DFT-PBE gives an ultrathin sheet of ordered Bi₂Se₀.₅Te₂.₅ (uniaxial strain εxx = +2%, x ∥ shortest lattice vector) (remark: doubtful) an E_vac − E_VBM of 5.67 eV.

DFT (LDA) gives an ultrathin sheet of ordered AlTe₀.₅Se₀.₅ an E_vac − E_VBM of 5.69 eV.

PBEsol+D3(BJ) predicts that an ultrathin sheet of Si₃C₅ (remark: doubtful) has an E_vac − E_VBM of 4.81 eV.

DFT (r2SCAN) predicts that an ultrathin sheet of InS (indium sulfide) (uniaxial ΔL/L0 = +1.6% along the in-plane direction orthogonal to a shortest lattice vector) has an E_vac − E_VBM of 6.57 eV.

rSCAN gives an ultrathin sheet of SnO (tin oxide) an E_vac − E_VBM of 5.83 eV.

HSE06@PBE predicts that an ultrathin sheet of HfSSe (isotropic in-plane strain of +0.8%) has an E_vac − E_VBM of 6.38 eV.

DFT-PBEsol predicts that an ultrathin sheet of ordered GaTe₀.₂₅Se₀.₂₅S₀.₅ (isotropic in-plane strain of +2%) (remark: doubtful) has an E_vac − E_VBM of 5.86 eV.

DFT-PBE gives a sheet of AsSbSe3 (remark: doubtful) an E_vac − E_VBM of 5.05 eV.

DFT (r2SCAN) gives an ultrathin sheet of ZnPbCl₆ (zinc lead chloride) an E_vac − E_VBM of 8.33 eV.

HSE06@PBE predicts that an ultrathin sheet of ordered AlSe₀.₅S₀.₅ (remark: doubtful) has an E_vac − E_VBM of 6.59 eV.

DFT-PBEsol predicts that a sheet of Bi2InSbTe6 (+2% biaxial strain in its plane) (remark: doubtful) has an E_vac − E_VBM of 5.29 eV.

hybrid DFT (HSE06) predicts that an ultrathin sheet of GeSc₂Se₄ (isotropic in-plane strain of +0.75%) (remark: doubtful) has an E_vac − E_VBM of 5.16 eV.

DFT (LDA) predicts that an ultrathin sheet of ordered ZrS₁.₂₅Se₀.₇₅ (isotropic in-plane strain of +1.6%) has an E_vac − E_VBM of 6.23 eV.

HSE06@PBE gives an ultrathin sheet of Bi₂Se₃ (bismuth selenide) an E_vac − E_VBM of 6.30 eV.

DFT (LDA) gives an ultrathin sheet of Sb₂AsPO₈ (remark: doubtful) an E_vac − E_VBM of 6.86 eV.

DFT-PBEsol predicts that an ultrathin sheet of BiTeCl (remark: doubtful) has an E_vac − E_VBM of 5.90 eV.